Computed values

PBE0-D3(BJ) on r²SCAN+rVV10 geometries run on MgSiO3 with an amorphous structure, reaction Si-O + NH3 → Si-NH2 + H-O of one molecule with one Si-O bond, for cleavage of one typical 1.61 Å bond between the Si under attack (bound to 4 O) and the departing O (bound to 1 Si and 3 Mg, at 82°, 99° and 113° to that bond) (remark: a learned potential made the glass; the attacked bond doesn't fully break) finished: calculated gap of the cell at Γ (at the transition state) = 6.28 eV, calculated gap of the cell at Γ (in the product) = 6.35 eV
r²SCAN+rVV10 run on a-SiBCN containing 8 at.% H (Si28B24N54C8H10 cell), reaction B-N + NH3 → B-NH2 + H-N of one molecule with one B-N bond, for cleavage of one typical 1.58 Å bond between the B under attack (bound to 3 N) and the departing N (bound to 3 B and 1 Si, at 103°, 106° and 136° to that bond) (remark: the glass is a bond-switching model; this glass's gap and easiest reactions may be those of defects) finished: calculated gap of the cell at Γ (before the molecule comes) = 2.25 eV, calculated gap of the cell at Γ (with the molecule beside it, before it reacts) = 2.91 eV, calculated gap of the cell at Γ (at the transition state) = 2.02 eV, calculated gap of the cell at Γ (in the product) = 2.03 eV
PBE0-D3(BJ) on r²SCAN+rVV10 geometries run on amorphous In2O3, reaction In-O + HF → In-F + H-O of one molecule with one In-O bond, at one 2.24 Å bond picked for a low transition state, with the attacked In bonded to 5 O, and the leaving O to 4 In at angles of 97°, 101° and 135° to the bond (remark: a learned potential made the glass) finished: calculated gap of the cell at Γ (before the molecule comes) = 2.91 eV
r²SCAN+rVV10 run on amorphous TiO2, reaction Ti-O + HF → Ti-F + H-O of one molecule with one Ti-O bond, at one 1.95 Å bond picked as typical, with the attacked Ti bonded to 6 O, and the leaving O to 3 Ti at angles of 107° and 135° to the bond (remark: a learned potential made the glass; the molecule splits at another bond first; the attacked bond doesn't fully break) finished: calculated gap of the cell at Γ (in the product) = 2.90 eV
PBE0-D3(BJ) on r²SCAN+rVV10 geometries run on HfO2 with an amorphous structure, reaction Hf-O + NH3 → Hf-NH2 + H-O of one molecule with one Hf-O bond, attack on the Hf of one HfO7 unit, at a 1.92 Å bond selected for a low-lying TS and product, leaving O shared by 2 Hf at an angle of 113° (remark: a learned potential made the glass; the attacked bond doesn't fully break) finished: calculated gap of the cell at Γ (at the transition state) = 5.96 eV, calculated gap of the cell at Γ (in the product) = 6.30 eV
PBE0-D3(BJ) on r²SCAN+rVV10 geometries run on hydrogenated a-SiCN containing 21 atom % H (Si46N32C26H28 supercell), reaction Si-N + HF → Si-F + H-N of one molecule with one Si-N bond, one site selected as typical, initial bond length 1.79 Å, attacked Si linked to 3 N and 1 C, leaving-group N to 3 Si at 116° and 120° to the bond being broken (remark: the glass is a bond-switching model; this glass's gap and easiest reactions may be those of defects; the attacked bond doesn't fully break; a higher saddle may lie on the way) finished: calculated gap of the cell at Γ (at the transition state) = 4.66 eV
PBE0-D3(BJ) on r²SCAN+rVV10 geometries run on amorphous hydrogenated silicon carbide (a-SiC:H) containing 42 at.% hydrogen (Si40C44H60 model), reaction Si-Si + HF → Si-F + H-Si of one molecule with one Si-Si bond, single representative site, bond length 2.4 Å, nearest neighbors 1 H, 1 C and 2 Si for the attacked Si and 3 C and 1 Si for the leaving Si, whose other bonds lie at 89°, 111° and 119° to the breaking bond (remark: the glass is a bond-switching model; the highest of 2 saddles) finished: calculated gap of the cell at Γ (at the transition state) = 4.21 eV
r²SCAN+rVV10 run on TiSi2O6 with an amorphous structure, reaction Ti-O + H2O → Ti-OH + H-O of one molecule with one Ti-O bond, at one typical 1.81 Å bond of the attacked TiO4 unit, leaving O attached to 1 Si and 1 Ti, its other bond at 155° to this one (remark: a learned potential made the glass) finished: calculated gap of the cell at Γ (before the molecule comes) = 3.83 eV, calculated gap of the cell at Γ (with the molecule beside it, before it reacts) = 3.55 eV
r²SCAN+rVV10 run on amorphous Si44N62H26 (a model of SiN:H at 20 at.% H concentration), reaction Si-N + H2 → Si-H + H-N of one molecule with one Si-N bond, attack on Si bonded to 4 N, cleaving one typical 1.71 Å bond to N that links 3 Si, at 117° and 126° to that bond (remark: the glass is a bond-switching model) finished: calculated gap of the cell at Γ (before the molecule comes) = 4.20 eV, calculated gap of the cell at Γ (with the molecule beside it, before it reacts) = 4.23 eV
r²SCAN+rVV10 run on phosphosilicate glass (PSG) with P:Si = 1:8 (Si32P4O74 model), reaction P-O + HCl → P-Cl + H-O of one molecule with one P-O bond, attack on the P of an PO4 unit at one 1.6 Å bond chosen for a low saddle point, leaving O shared by 2 P with a bridging angle of 133° (remark: the glass is a bond-switching model) finished: calculated gap of the cell at Γ (before the molecule comes) = 5.77 eV, calculated gap of the cell at Γ (with the molecule beside it, before it reacts) = 5.70 eV, calculated gap of the cell at Γ (in the product) = 5.53 eV
PBE0-D3(BJ) on r²SCAN+rVV10 geometries run on Al2SiO5 with an amorphous structure, reaction Si-O + NH3 → Si-NH2 + H-O of one molecule with one Si-O bond, local environment of one typical 1.66 Å bond: 4 O around the attacked Si, 1 Si and 2 Al around the leaving O, whose remaining bonds make 106° and 116° with that bond (remark: a learned potential made the glass; the attacked bond doesn't fully break) finished: calculated gap of the cell at Γ (at the transition state) = 6.32 eV, calculated gap of the cell at Γ (in the product) = 6.49 eV
PBE0-D3(BJ) on r²SCAN+rVV10 geometries run on Hf2Si2O5N2 with an amorphous structure, reaction Hf-N + H2O → Hf-OH + H-N of one molecule with one Hf-N bond, single representative bond, d(Hf–N) = 2.12 Å, attacked Hf bonded to 3 O + 2 N, leaving N to 1 Si + 2 Hf at 99° and 135° from the bond (remark: a learned potential made the glass; the attacked bond doesn't fully break) finished: calculated gap of the cell at Γ (at the transition state) = 4.98 eV, calculated gap of the cell at Γ (in the product) = 4.97 eV
PBE0-D3(BJ) on r²SCAN+rVV10 geometries run on HfAl2O5 with an amorphous structure, reaction Hf-O + H2O → Hf-OH + H-O of one molecule with one Hf-O bond, a single bond of length 2.07 Å selected for low TS energy, target Hf bound to 7 O, departing O bound to 2 Al plus 1 Hf at 103° and 104° from the bond (remark: a learned potential made the glass) finished: calculated gap of the cell at Γ (before the molecule comes) = 6.57 eV, calculated gap of the cell at Γ (with the molecule beside it, before it reacts) = 6.70 eV
r²SCAN+rVV10 run on SrTiO3 with an amorphous structure, reaction Ti-O + H2O → Ti-OH + H-O of one molecule with one Ti-O bond, for cleavage of one typical 1.83 Å bond between the Ti under attack (bound to 5 O) and the departing O (bound to 2 Ti and 2 Sr, at 90°, 94° and 129° to that bond) (remark: a learned potential made the glass; the attacked bond doesn't fully break) finished: calculated gap of the cell at Γ (at the transition state) = 3.41 eV, calculated gap of the cell at Γ (in the product) = 3.46 eV
r²SCAN+rVV10 run on BPSG oxide with atomic ratios B/Si = 3/14 and P/Si = 2/14 (simulation cell Si28B6P4O75), reaction P=O + H2O → P(OH)-OH of one molecule with one P=O bond, at one 1.45 Å bond picked as typical, with the attacked P bonded to O at 1.45, O at 1.57, O at 1.57 and O at 1.58 Å, and the double bond's O to P at 1.45 Å, the 1st of 2 such (remark: the glass is a bond-switching model) finished: calculated gap of the cell at Γ (before the molecule comes) = 5.71 eV, calculated gap of the cell at Γ (with the molecule beside it, before it reacts) = 5.81 eV, calculated gap of the cell at Γ (at the transition state) = 5.14 eV, calculated gap of the cell at Γ (in the product) = 5.72 eV
PBE0-D3(BJ) on r²SCAN+rVV10 geometries run on threefold-coordinated (sp²) amorphous BN, reaction B-N + HF → B-F + H-N of one molecule with one B-N bond, attack on B bonded to 3 N, cleaving one typical 1.44 Å bond to N that links 3 B, at 104° and 120° to that bond (remark: the glass is a bond-switching model) finished: calculated gap of the cell at Γ (before the molecule comes) = 4.25 eV